{"compound": "BaRh₂GaAs", "space_group": "I4mm", "system": "(100) facet, 6.3 Å film", "method": "HISS", "calculated band-gap energy [eV]": 0.0}